formula & case & method & remark & result \\
\hline
a-InGaZnO₄ (low density, 4.75 g/cc) & Zn atom (bonded to 4 O at 1.91 to 2.32 Å), quenched, defect-free, sample ID 3 & r2SCAN & such values missed their lab check; a learned potential made the glass & C_Q(⁶⁷Zn) 34.8 MHz; EFG asymmetry parameter η 0.51 \\
amorphous oxide with a metal composition of In:Ga:Zn = 1:3:2 & Zn atom (bonded to 5 O and 1 H; to 5 O without the defect; 1.98 Å from the defect) at interstitial H (charge -1; as H on metal; nearest metals In at 1.8 Å, Zn at 2.0 Å, In at 2.8 Å, Ga at 2.9 Å and Zn at 3.2 Å) & r2SCAN & such values missed their lab check; a learned potential made the glass; usually not the lowest form at this charge & C_Q(⁶⁷Zn) -15.2 MHz; EFG asymmetry parameter η 0.75 \\
amorphous In-Zn mixed oxide with a molar In-to-Zn ratio of 1:5 & Zn atom (bonded to 4 O; 3.61 Å from the defect) at an O vacancy (charge +2; the missing O was bonded to 4 Zn; nearest metals Zn at 1.7 Å, Zn at 2.1 Å, Zn at 2.9 Å, Zn at 2.9 Å and Zn at 3.0 Å) & LAK on r2SCAN geometries & such values missed their lab check; a learned potential made the glass; the sign means little, as η is near 1 & C_Q(⁶⁷Zn) 24.5 MHz \\
amorphous In-Ga-Zn oxide (In:Ga:Zn = 3:1:1) & Zn atom (bonded to 4 O; to 5 O without the defect; 2.08 Å from the defect) at an O vacancy (charge 0; the missing O was bonded to 2 In and 1 Zn; nearest metals In at 2.0 Å, Zn at 2.1 Å, In at 2.6 Å, In at 2.7 Å and Ga at 3.4 Å) & LAK on r2SCAN geometries & such values missed their lab check; a learned potential made the glass; it may ionize in a larger cell & C_Q(⁶⁷Zn) -14.3 MHz \\